Simulation summary

binary-encounter-Bethe (BEB) theory on Hartree-Fock orbitals with an ωB97M-V threshold run on gaseous HfEt, name: ethylhafnium (remark: not checked against measurements; its ionization threshold is unsure) finished: electron-impact total ionization cross section (TICS) at 8 eV = 1.13 Å², electron-impact total ionization cross section (TICS) at 10 eV = 2.54 Å², electron-impact total ionization cross section (TICS) at 12 eV = 3.87 Å², electron-impact total ionization cross section (TICS) at 15 eV = 5.59 Å²
binary-encounter-Bethe (BEB) theory on G0W0 levels//ωB97X-D3(BJ) run on gaseous Al(tBu)2, name: bis(tert-butyl)aluminium (remark: not checked against measurements) finished: electron-impact total ionization cross section (TICS) at 8 eV = 0.252 Å², electron-impact total ionization cross section (TICS) at 10 eV = 0.980 Å², electron-impact total ionization cross section (TICS) at 12 eV = 2.00 Å², electron-impact total ionization cross section (TICS) at 15 eV = 5.02 Å², electron-impact total ionization cross section (TICS) at 20 eV = 11.6 Å², electron-impact total ionization cross section (TICS) at 30 eV = 20.5 Å²
binary-encounter-Bethe (BEB) theory on Hartree-Fock orbitals with an ωB97M-V threshold run on gaseous VI, name: vanadium monoiodide (remark: not checked against measurements; its ionization threshold is unsure) finished: electron-impact total ionization cross section (TICS) at 8 eV = 0.240 Å², electron-impact total ionization cross section (TICS) at 10 eV = 1.21 Å², electron-impact total ionization cross section (TICS) at 12 eV = 2.92 Å², electron-impact total ionization cross section (TICS) at 15 eV = 5.26 Å², electron-impact total ionization cross section (TICS) at 20 eV = 7.87 Å², electron-impact total ionization cross section (TICS) at 30 eV = 10.4 Å²
binary-encounter-Bethe (BEB) theory on G0W0 levels//ωB97X-D3(BJ) run on gaseous Cu(NHMe), name: (methylamido)copper (remark: not checked against measurements) finished: electron-impact total ionization cross section (TICS) at 8 eV = 0.0613 Å², electron-impact total ionization cross section (TICS) at 10 eV = 0.434 Å², electron-impact total ionization cross section (TICS) at 12 eV = 1.03 Å², electron-impact total ionization cross section (TICS) at 15 eV = 2.11 Å², electron-impact total ionization cross section (TICS) at 20 eV = 4.09 Å², electron-impact total ionization cross section (TICS) at 30 eV = 6.86 Å²
binary-encounter-Bethe (BEB) theory on G0W0 levels//ωB97X-D3(BJ) run on gaseous Mo(NtBu)(OH)2, name: (tert-butylimido)dihydroxomolybdenum (remark: not checked against measurements; a ground state's spin is unsure) finished: electron-impact total ionization cross section (TICS) at 8 eV = 0.332 Å², electron-impact total ionization cross section (TICS) at 10 eV = 0.886 Å², electron-impact total ionization cross section (TICS) at 12 eV = 1.77 Å², electron-impact total ionization cross section (TICS) at 15 eV = 4.26 Å², electron-impact total ionization cross section (TICS) at 20 eV = 9.36 Å², electron-impact total ionization cross section (TICS) at 30 eV = 16.5 Å²
binary-encounter-Bethe (BEB) theory on G0W0 levels//ωB97X-D3(BJ) run on gaseous Te(NMe2)2, name: bis(dimethylamido)tellurium (remark: not checked against measurements) finished: electron-impact total ionization cross section (TICS) at 8 eV = 0.0439 Å², electron-impact total ionization cross section (TICS) at 10 eV = 1.17 Å², electron-impact total ionization cross section (TICS) at 12 eV = 2.54 Å², electron-impact total ionization cross section (TICS) at 15 eV = 4.96 Å², electron-impact total ionization cross section (TICS) at 20 eV = 10.0 Å², electron-impact total ionization cross section (TICS) at 30 eV = 17.0 Å²
binary-encounter-Bethe (BEB) theory on G0W0 levels//ωB97X-D3(BJ) run on gaseous ZrF2(OH), name: difluoro(hydroxo)zirconium (remark: not checked against measurements) finished: electron-impact total ionization cross section (TICS) at 8 eV = 0.0796 Å², electron-impact total ionization cross section (TICS) at 10 eV = 0.373 Å², electron-impact total ionization cross section (TICS) at 12 eV = 0.628 Å², electron-impact total ionization cross section (TICS) at 15 eV = 1.21 Å², electron-impact total ionization cross section (TICS) at 20 eV = 2.92 Å², electron-impact total ionization cross section (TICS) at 30 eV = 5.39 Å²
binary-encounter-Bethe (BEB) theory on G0W0 levels//ωB97X-D3(BJ) run on gaseous MnCp(C2H4)(CO)2, name: dicarbonyl(cyclopentadienyl)(ethylene)manganese (remark: not checked against measurements) finished: electron-impact total ionization cross section (TICS) at 8 eV = 0.0917 Å², electron-impact total ionization cross section (TICS) at 10 eV = 0.779 Å², electron-impact total ionization cross section (TICS) at 12 eV = 1.95 Å², electron-impact total ionization cross section (TICS) at 15 eV = 4.21 Å², electron-impact total ionization cross section (TICS) at 20 eV = 9.70 Å², electron-impact total ionization cross section (TICS) at 30 eV = 18.3 Å²
binary-encounter-Bethe (BEB) theory on Hartree-Fock orbitals with an ωB97M-V threshold run on gaseous Ni(dmamp), name: (1-dimethylamino-2-methyl-2-propoxo)nickel (remark: not checked against measurements; Hartree-Fock's electronic state differs from DFT's, so it's rougher) finished: electron-impact total ionization cross section (TICS) at 8 eV = 0.689 Å², electron-impact total ionization cross section (TICS) at 10 eV = 1.60 Å², electron-impact total ionization cross section (TICS) at 12 eV = 2.43 Å², electron-impact total ionization cross section (TICS) at 15 eV = 4.05 Å², electron-impact total ionization cross section (TICS) at 20 eV = 8.04 Å², electron-impact total ionization cross section (TICS) at 30 eV = 14.4 Å²
binary-encounter-Bethe (BEB) theory on G0W0 levels//ωB97X-D3(BJ) run on gaseous Mo(CO), name: carbonylmolybdenum (remark: not checked against measurements) finished: electron-impact total ionization cross section (TICS) at 8 eV = 0.341 Å², electron-impact total ionization cross section (TICS) at 10 eV = 1.56 Å², electron-impact total ionization cross section (TICS) at 12 eV = 2.69 Å², electron-impact total ionization cross section (TICS) at 15 eV = 4.13 Å², electron-impact total ionization cross section (TICS) at 20 eV = 6.32 Å², electron-impact total ionization cross section (TICS) at 30 eV = 8.88 Å²
binary-encounter-Bethe (BEB) theory on G0W0 levels//ωB97X-D3(BJ) run on gaseous ZnH(NEt2), name: (diethylamido)hydridozinc (remark: not checked against measurements) finished: electron-impact total ionization cross section (TICS) at 8 eV = 0.0328 Å², electron-impact total ionization cross section (TICS) at 10 eV = 0.415 Å², electron-impact total ionization cross section (TICS) at 12 eV = 0.920 Å², electron-impact total ionization cross section (TICS) at 15 eV = 2.65 Å², electron-impact total ionization cross section (TICS) at 20 eV = 6.27 Å², electron-impact total ionization cross section (TICS) at 30 eV = 11.7 Å²
binary-encounter-Bethe (BEB) theory on G0W0 levels//ωB97X-D3(BJ) run on gaseous AlH2(NMe3), name: dihydrido(trimethylamine)aluminium (remark: not checked against measurements) finished: electron-impact total ionization cross section (TICS) at 8 eV = 0.587 Å², electron-impact total ionization cross section (TICS) at 10 eV = 1.23 Å², electron-impact total ionization cross section (TICS) at 12 eV = 2.20 Å², electron-impact total ionization cross section (TICS) at 15 eV = 3.88 Å², electron-impact total ionization cross section (TICS) at 20 eV = 7.34 Å², electron-impact total ionization cross section (TICS) at 30 eV = 12.1 Å²
binary-encounter-Bethe (BEB) theory on Hartree-Fock orbitals with an ωB97M-V threshold run on gaseous Rh(acac)(cod), name: (acetylacetonato)(1,5-cyclooctadiene)rhodium (remark: not checked against measurements) finished: electron-impact total ionization cross section (TICS) at 8 eV = 0.153 Å²
binary-encounter-Bethe (BEB) theory on G0W0 levels//ωB97X-D3(BJ) run on gaseous 4-MeC6H4NH2, name: 4-methylaniline (remark: not checked against measurements) finished: electron-impact total ionization cross section (TICS) at 8 eV = 0.0553 Å², electron-impact total ionization cross section (TICS) at 10 eV = 0.673 Å², electron-impact total ionization cross section (TICS) at 12 eV = 1.57 Å², electron-impact total ionization cross section (TICS) at 15 eV = 3.63 Å², electron-impact total ionization cross section (TICS) at 20 eV = 7.87 Å², electron-impact total ionization cross section (TICS) at 30 eV = 14.1 Å²
binary-encounter-Bethe (BEB) theory on Hartree-Fock orbitals with an ωB97M-V threshold run on gaseous W(CO)4(NCMe), name: (acetonitrile)tetracarbonyltungsten (remark: not checked against measurements) finished: electron-impact total ionization cross section (TICS) at 8 eV = 0.0528 Å², electron-impact total ionization cross section (TICS) at 10 eV = 0.759 Å², electron-impact total ionization cross section (TICS) at 12 eV = 1.75 Å², electron-impact total ionization cross section (TICS) at 15 eV = 3.14 Å², electron-impact total ionization cross section (TICS) at 20 eV = 6.26 Å², electron-impact total ionization cross section (TICS) at 30 eV = 12.7 Å²
binary-encounter-Bethe (BEB) theory on G0W0 levels//ωB97X-D3(BJ) run on gaseous P(NMe2)3, name: tris(dimethylamino)phosphine (remark: not checked against measurements) finished: electron-impact total ionization cross section (TICS) at 8 eV = 0.0456 Å², electron-impact total ionization cross section (TICS) at 10 eV = 0.959 Å², electron-impact total ionization cross section (TICS) at 12 eV = 2.22 Å², electron-impact total ionization cross section (TICS) at 15 eV = 4.98 Å², electron-impact total ionization cross section (TICS) at 20 eV = 11.5 Å², electron-impact total ionization cross section (TICS) at 30 eV = 20.9 Å²